First-principles data

r²SCAN+rVV10 run on SnS₂(0001) [P3̄m1]/ZrO₂(101) [P4₂/nmc] interface finished: work per unit area to separate the interface into two free surfaces = 0.471 J/m2, minimum atom–atom distance between film and substrate = 3.03 Å, interfacial dipole shift = -0.579 eV
r²SCAN+rVV10 run on P-3m1 Nd2O2Se(0001) on P63/mmc MoSe2(0001) finished: work per unit area to separate the interface into two free surfaces = 0.363 J/m2, minimum atom–atom distance between film and substrate = 3.12 Å, interfacial dipole shift = -0.0188 eV
r²SCAN+rVV10 run on BaO₂(001) [I4/mmm]/BaTiO₃(210) [P4mm] interface finished: work per unit area to separate the interface into two free surfaces = 1.15 J/m2, minimum atom–atom distance between film and substrate = 2.05 Å, interfacial dipole shift = -0.698 eV
r²SCAN+rVV10 run on InGaP₂(001) [P4̄m2] [zincblende (100)]/BaNb₂O₆(021) [C222₁] interface finished: work per unit area to separate the interface into two free surfaces = 0.631 J/m2, minimum atom–atom distance between film and substrate = 1.91 Å, interfacial dipole shift = 2.01 eV
r²SCAN+rVV10 run on BaF₂(110) [Fm3̄m]/RbSmSe₂(101̄4) [R3̄m] interface, fit 2 finished: work per unit area to separate the interface into two free surfaces = 0.643 J/m2, minimum atom–atom distance between film and substrate = 2.36 Å, interfacial dipole shift = -1.88 eV
r²SCAN+rVV10 run on P-3m1 Nd2O3(01-11) on Fd-3m Si(111), fit 2 finished: work per unit area to separate the interface into two free surfaces = 2.35 J/m2, minimum atom–atom distance between film and substrate = 1.69 Å, interfacial dipole shift = -2.05 eV
r²SCAN+rVV10 run on Au(100) [Fm3̄m]/Y₂BiO₂(001) [I4/mmm] interface, fit 3 finished: work per unit area to separate the interface into two free surfaces = 3.05 J/m2, minimum atom–atom distance between film and substrate = 2.86 Å, contact potential Vc = 1.04 eV
r²SCAN+rVV10 run on P4/mmm NbIr(101) on Fm-3m CaO(100) (remark: this method failed a lab check: work of separation) finished: work per unit area to separate the interface into two free surfaces = 1.22 J/m2
r²SCAN+rVV10 run on NiB(010) [Cmcm]/SnO₂(110) [P4₂/mnm] interface (remark: this method failed a lab check: work of separation) finished: work per unit area to separate the interface into two free surfaces = 1.24 J/m2
r²SCAN+rVV10 run on PbF₂(110) [Fm3̄m]/Na₂Te(110) [Fm3̄m] interface finished: work per unit area to separate the interface into two free surfaces = 0.548 J/m2, minimum atom–atom distance between film and substrate = 2.18 Å, interfacial dipole shift = -0.212 eV
r²SCAN+rVV10 run on P63mc MoN(10-11) on Fddd TiSi2(111) finished: work per unit area to separate the interface into two free surfaces = 2.76 J/m2, minimum atom–atom distance between film and substrate = 1.76 Å, contact potential Vc = -0.701 eV
r²SCAN+rVV10 run on AgCl(110) [Fm3̄m]/GdScO₃(100) [Pnma] interface finished: work per unit area to separate the interface into two free surfaces = 1.26 J/m2, minimum atom–atom distance between film and substrate = 2.12 Å, interfacial dipole shift = 0.354 eV
r²SCAN+rVV10 run on CaF₂(111) [Fm3̄m]/LaNbO₄(110) [C2/c] interface, fit 2 finished: work per unit area to separate the interface into two free surfaces = 0.661 J/m2, minimum atom–atom distance between film and substrate = 2.40 Å, interfacial dipole shift = 0.611 eV
r²SCAN+rVV10 run on SrCl₂(111) [Fm3̄m]/RbHoSe₂(0001) [R3̄m] interface finished: work per unit area to separate the interface into two free surfaces = 0.122 J/m2, minimum atom–atom distance between film and substrate = 3.48 Å, interfacial dipole shift = 0.312 eV
r²SCAN+rVV10 run on HoNiSb(110) [F4̄3m]/SrS(100) [Fm3̄m] interface finished: work per unit area to separate the interface into two free surfaces = 0.856 J/m2, minimum atom–atom distance between film and substrate = 2.79 Å, interfacial dipole shift = 1.05 eV
r²SCAN+rVV10 run on P42/nmc ZrO2(101) on P63/mmc MoS2(0001) finished: work per unit area to separate the interface into two free surfaces = 0.355 J/m2, minimum atom–atom distance between film and substrate = 2.92 Å, interfacial dipole shift = -0.0130 eV
r²SCAN+rVV10 run on P42/mnm IrO2(100) on P63mc AlN(11-20), fit 2 (remark: this method failed a lab check: work of separation) finished: work per unit area to separate the interface into two free surfaces = 2.45 J/m2
r²SCAN+rVV10 run on K(110) [Im3̄m]/Pt₅Se₄(001) [P2₁/c] interface finished: work per unit area to separate the interface into two free surfaces = 1.40 J/m2, minimum atom–atom distance between film and substrate = 3.15 Å, contact potential Vc = -2.95 eV
r²SCAN+rVV10 run on In(101) [I4/mmm]/VFeSb(110) [F4̄3m] interface (remark: this method failed a lab check: work of separation) finished: work per unit area to separate the interface into two free surfaces = 1.87 J/m2
r²SCAN+rVV10 run on Al₂O₃(011̄2) [R3̄c]/Ga₂O₃(011̄2) [R3̄c] interface, fit 2 finished: work per unit area to separate the interface into two free surfaces = 3.82 J/m2, minimum atom–atom distance between film and substrate = 1.85 Å, interfacial dipole shift = -0.452 eV
r²SCAN+rVV10 run on PbTe(100) [Fm3̄m]/InGaSb₂(100) [P4̄m2] [zincblende (110)] interface finished: work per unit area to separate the interface into two free surfaces = 0.369 J/m2, minimum atom–atom distance between film and substrate = 2.84 Å, interfacial dipole shift = -0.485 eV
r²SCAN+rVV10 run on Nb₃Pt(100) [Pm3̄n]/ZnAl₂S₄(100) [Fd3̄m] interface (remark: this method failed a lab check: work of separation) finished: work per unit area to separate the interface into two free surfaces = 2.69 J/m2
r²SCAN+rVV10 run on TiO₂(110) [P4₂/mnm]/CdS(112̄0) [P6₃mc] interface finished: work per unit area to separate the interface into two free surfaces = 0.277 J/m2, minimum atom–atom distance between film and substrate = 2.43 Å, interfacial dipole shift = -0.527 eV
r²SCAN+rVV10 run on Pt(111) [Fm3̄m]/HfSi₂(001) [Cmcm] interface, fit 4 finished: work per unit area to separate the interface into two free surfaces = 4.58 J/m2, minimum atom–atom distance between film and substrate = 2.31 Å, contact potential Vc = 1.39 eV
r²SCAN+rVV10 run on F-43m ZnSe(110) on I-42d CuInSe2(110) finished: work per unit area to separate the interface into two free surfaces = 1.05 J/m2, minimum atom–atom distance between film and substrate = 2.40 Å, interfacial dipole shift = -0.0260 eV
r²SCAN+rVV10 run on La(0001) [P6₃/mmc]/Mo(111) [Im3̄m] interface finished: work per unit area to separate the interface into two free surfaces = 3.15 J/m2, minimum atom–atom distance between film and substrate = 2.57 Å, contact potential Vc = -0.666 eV
r²SCAN+rVV10 run on BN(0001) [P6₃/mmc]/ZnS(0001)A [P6₃mc] [4H polytype] interface finished: work per unit area to separate the interface into two free surfaces = 0.175 J/m2, minimum atom–atom distance between film and substrate = 3.37 Å, interfacial dipole shift = -0.0875 eV
r²SCAN+rVV10 run on Si(110) [Fd3̄m]/Bi₂SiO₅(110) [Cmc2₁] interface, fit 2 finished: work per unit area to separate the interface into two free surfaces = 2.18 J/m2, minimum atom–atom distance between film and substrate = 1.65 Å, interfacial dipole shift = 1.62 eV
r²SCAN+rVV10 run on Pt(100) [Fm3̄m]/LaSb(100) [Fm3̄m] interface, fit 2 finished: work per unit area to separate the interface into two free surfaces = 3.06 J/m2, minimum atom–atom distance between film and substrate = 2.61 Å, contact potential Vc = 1.85 eV
r²SCAN+rVV10 run on Zn(0001) [P6₃/mmc]/SrO(100) [Fm3̄m] interface (remark: this method failed a lab check: work of separation) finished: work per unit area to separate the interface into two free surfaces = 0.751 J/m2
r²SCAN+rVV10 run on MoS₂(0001) [P6₃/mmc]/LaAlO₃(110) [Pm3̄m] interface finished: work per unit area to separate the interface into two free surfaces = 0.422 J/m2, minimum atom–atom distance between film and substrate = 2.86 Å, interfacial dipole shift = 0.134 eV
r²SCAN+rVV10 run on Na₂Te(111) [Fm3̄m]/BN(111)B [F4̄3m] interface, fit 2 finished: work per unit area to separate the interface into two free surfaces = 1.14 J/m2, minimum atom–atom distance between film and substrate = 2.27 Å, interfacial dipole shift = -3.02 eV